Simulation summary

Compound  Symmetry  Method  Strongest IR peak position [cm^-1]  Intensity of the strongest IR band [km/mol]  sum of infrared (IR) band intensities [km/mol]  max. polar LO freq. [cm^-1]
V5W3O20  P1, no. 1  r2SCAN+U and HSE06  596  4773  36953  1062
HfZr3O8  P-1, no. 2  r2SCAN  312  2888  14438  805